Computed values

Compound & Space group & System & Method & Remark & Result \\
\hline
KAlSiO$_{4}$ & I-4 & - & r2SCAN+D3(BJ)-ATM & - & calculated bandgap 5.40 eV \\
A-type Y$_{2}$O$_{3}$ & P-3m1 & +2.25% [1-100] uniaxial strain & PET-MAD-S 1.6 (machine-learned potential) & - & elastic strain energy 1.194 meV atom⁻¹; uniaxial stress (+ tensile, − compressive) 1.135 GPa \\
Sn$_{2}$CGe & P6$_{3}$mc & under biaxial strain of -1.2% in the (10-10) plane & GGA-PBEsol & - & electronic density of states near the Fermi level (within about 0.2 eV) 0.209 states/eV per atom; elastic strain energy 2.938 meV atom⁻¹; mean in-plane stress σ$_{∥}$ (positive = tensile) -1.822 GPa \\
CdZn$_{2}$SeTe$_{2}$ & P2 & - & PET-OMAD-S (machine-learned potential) & without LO-TO splitting & highest-frequency Γ mode without LO–TO splitting 206 cm⁻¹ \\
HfZrMoCo & P4mm & - & r2SCAN+SOC & - & net spin moment 0.12 Bohr magnetons per atom \\
LiSi$_{2}$P$_{3}$ & Imm2 & +0.75% [001]/[100] shear strain & SOGGA11-X & - & calculated smallest valence-to-conduction band gap at the same k-point 2.623 eV; elastic strain energy 0.182 meV atom⁻¹; stress in shear 0.410 GPa \\
ordered HgSe$_{0.75}$S$_{0.25}$ & Amm2 & at a pressure of 4 GPa & r²SCAN & - & unit-cell parameter a 4.345 Å; b-axis length 10.26 Å; c-axis lattice parameter 10.02 Å; theoretical density 7.968 g/cm^3; nearest-neighbor distance averaged over all atoms 2.541 Å; minimum first-shell coordination distance d$_{min}$ of S 2.477 Å \\
CaNiF$_{6}$ & R-3 & +1.5% [1-100] uniaxial strain & GGA-PBEsol & without LO-TO splitting & highest-frequency Γ mode without LO–TO splitting 624 cm⁻¹ \\
HfSn2S4Se2 & Cm & - & HSE06+D3(BJ) & - & calculated bandgap 1.12 eV \\
ScIn$_{2}$YN$_{4}$ & C2/m & - & DD-r2SCANH & - & calculated bandgap 3.04 eV \\
vacancy-ordered double perovskite Cs$_{2}$ZrI$_{6}$ & - & - & BLYP & - & calculated bandgap 1.75 eV \\
Ba$_{2}$AgAs & Fm-3m & - & BEEF-vdW & - & frequency of the lowest Γ-point optical mode (negative values denote imaginary frequencies) 73.40 cm⁻¹ \\